r2SCAN with HSE06 band edges predicts that an oxygen vacancy in ordered Sr₀.₂₅Ca₀.₇₅O in Pm3̄m (Wyckoff 3d, x = 0.5, y = 0, z = 0) (remark: further charges may be stable) has a transition level above valence band (+2/+1) of 2.10 eV, a transition level below conduction band (+2/+1) of 2.92 eV, a transition level above valence band (+1/0) of 3.85 eV and a transition level below conduction band (+1/0) of 1.18 eV.
r2SCAN with HSE06 band edges predicts that magnesium on the lanthanum site in scheelite-type AsLaO₄ has a transition level above valence band (0/-1) of 1.42 eV and a transition level below conduction band (0/-1) of 4.86 eV.
HSE06 predicts that niobium on the hafnium site in ordered BaHf₀.₅Ti₀.₅O₃ in P4mm has a transition level above valence band (+1/0) of 3.59 eV, a transition level below conduction band (+1/0) of 0.47 eV, a transition level above valence band (0/-1) of 3.89 eV and a transition level below conduction band (0/-1) of 0.16 eV.
HSE06 predicts that interstitial H in Hf7ZrO16 in P-1 has a transition level above valence band (+1/-1) of 3.96 eV and a transition level below conduction band (+1/-1) of 1.63 eV.
r2SCAN with HSE06 band edges gives carbon on the oxygen site in H₂O₃PRb in P2₁/c (4e site (0.33, 0.13, 0.76)) a transition level above valence band (-1/-2) of 6.01 eV and a transition level below conduction band (-1/-2) of 2.08 eV.
HSE06 gives Cl on O's site in SrO2 in C2/c a transition level above valence band (+1/0) of 1.89 eV, a transition level below conduction band (+1/0) of 3.28 eV, a transition level above valence band (0/-1) of 2.04 eV and a transition level below conduction band (0/-1) of 3.14 eV.
r2SCAN with HSE06 band edges predicts that interstitial nitrogen in Mg₂N₃Ta in C2/m has a transition level above valence band (+2/+1) of 0.80 eV, a transition level below conduction band (+2/+1) of 1.33 eV, a transition level above valence band (+1/-1) of 1.35 eV and a transition level below conduction band (+1/-1) of 0.78 eV.
DD-RSH-CAM gives silicon on the phosphorus site in BeK₄P₂ in R3̄m a transition level above valence band (+1/0) of 0.93 eV, a transition level below conduction band (+1/0) of 1.74 eV, a transition level above valence band (0/-1) of 2.02 eV and a transition level below conduction band (0/-1) of 0.64 eV.